Computed values

Compound  Case  Theory  Remark  Result
polar Pca2₁ HfO$_2$ containing Sr on 3.12% of cation sites together with compensating O-site vacancies on 1.56% of O sites  (001) film at +2% biaxial strain, one quasi-random Hf31SrO63 cell, lowest unconstrained path found for polarization reversal in 32 formula units  HSE06 on r²SCAN+rVV10 geometries  -  theoretical electronic band gap (at the transition state) 5.4 eV
TiO$_2$ in the rutile structure with Ti partially replaced by Zn and W (1 and 1, respectively, in 16 formula units)  lowest arrangement found, stress-free, space group Fmm2  DD-PBE0 on r²SCAN+rVV10 geometries  not checked against measurements  theoretical electronic band gap 3.1 eV